| Formula | Space group | Case | Method | Remark | Defect formation energy with E_F halfway between the VBM and CBM [eV] |
|---|---|---|---|---|---|
| Al2(CN2)3 | R-3c, no. 167 | titanium dopant on an aluminum site, in equilibrium with the phases into which the crystal would decompose | r2SCAN with HSE06 band edges | - | 0.72 |
| Cd3SiO5 | P4/nmm | As on Si's site, in the growth that favours it most | r2SCAN with HSE06 band edges | - | -0.87 |
| BaCu2O2 | I41/amd, no. 141 | barium self-interstitial, in the growth that favours it most | r2SCAN with HSE06 band edges | further charges may be stable | 2.48 |
| ordered BaZr0.5Ti0.5O3 | Fm-3m, no. 225 | aluminum dopant on a zirconium site, in the growth that favours it most | r2SCAN with HSE06 band edges | - | 0.79 |